Hg$_{2}$Zn$_{3}$S$_{3}$Se$_{2}$ [No. 160], neutral vacancy on the Zn sublattice (site 1 of 3), relative to the pure elements, supercell of 40 atoms; r2SCAN+D3(BJ) (remark: doubtful); defect formation energy: 2.7 eV
(1 0 0)-oriented TbRh2Ge2 surface [I4/mmm], slab thickness = 8.2 Å; DFT (PBEsol); surface energy: 1.8 J/m2
Cr$_{3}$Ni$_{5}$ [No. 65], neutral vacancy on the Ni sublattice (site 1 of 3), in the nickel-rich limit, using a cell of 32 atoms; PET-OMat-S (machine-learned potential); defect formation energy: 1.6 eV
Cu$_{6}$Zn$_{6}$In [No. 12], neutral In antisite on the Cu site (site 2 of 2), cell size N$_{atoms}$ = 26; r2SCAN meta-GGA; mean outward shift of the defect site's first shell of neighbours: 0.133 Å; largest shift of a host atom: 0.263 Å
A15 V3Au [Pm-3n], Co substituting for Au, 1 in 8; AM05 (remark: doubtful: it includes the strain energy of another functional's geometry); substitution energy: -0.6 eV
TiRuP [No. 157], Te dopant on a P site (next to 6 Ru and 3 Ti), on 1 of 9 sublattice sites; MACE-MPA-0 (machine-learned potential); substitution energy: 2.5 eV
MgPd5AlGa [Fmm2]; DFT (PBEsol); volume: 15 Å³/atom
MnCo$_{3}$Pt$_{7}$Ni$_{5}$ [No. 44], Al dopant on a Pt site (site 4 of 7), x_Al = 14.3%; r2SCAN meta-GGA (remark: doubtful: the cell isn't fully relaxed); density of states within about 0.4 eV of the Fermi level: 0.782 states/eV per atom; spin polarisation near the Fermi level: -52.00 %; net spin moment of the cell: 15.02 μB; largest spin moment on one atom: 3.480 μB